Simulation summary

Calculations on Zn5Mn2Sb in I4mm with r2SCAN (remark: not the ground state) yield a density of states N(E) averaged over approximately E_F ± 0.2 eV of 0.452 states/eV per atom and a highest spin moment of any atom of 3.930 Bohr magnetons.